Calculations on ordered GaSe0.5S0.5 [#156] (ordered, space group P3m1, 17% unlike pairs) with PET-OMat-S+D3(BJ) (machine-learned potential) yield a total energy with respect to the P-6m2 configuration with 33% unlike-atom pairs of -0.115 meV/atom.

Calculations on Al2SeS [P-6m2] (P-6m2 order with 0% unlike pairs) with rSCAN (remark: doubtful: it includes the strain energy of another functional's geometry) yield a total energy with respect to the P-6m2 configuration with 33% unlike-atom pairs of -0.014 meV/atom.

Calculations on In2SeS [P-6m2] (P-6m2 order with 0% unlike pairs) with LDA (remark: doubtful: it includes the strain energy of another functional's geometry) yield a total energy with respect to the P-6m2 configuration with 33% unlike-atom pairs of -0.619 meV/atom.

With LDA, we obtain for TaAsCl [#164] (remark: doubtful: it includes the strain energy of another functional's geometry) a total energy with respect to the P-6m2 configuration with 33% unlike-atom pairs of -9.539 meV/atom.